Ta<sub>2</sub>NiTe<sub>5</sub> (space group Cmcm) by r2SCAN+rVV10 -> theoretical band gap 0.00 eV
Na<sub>2</sub>GeOsO<sub>6</sub> (space group P1) by DFT-r2SCAN -> sizes of spin moments (with spin-orbit coupling, Os) 0.75 μB